First-principles data

FeSbO3F (space group Amm2, No. 38) / r2SCAN+U / largest local moment: 3.42 μ_B / saturation magnetization: 0.00 T / energy change from FM to the most stable non-FM ordering: -15.2 meV per magnetic atom
VCrNi4Be2 (space group P4/mmm, No. 123) / r²SCAN / largest local moment: 2.18 μ_B / saturation magnetization: 0.23 T / abs((N_↑ − N_↓)/(N_↑ + N_↓)) at E_F: 11 %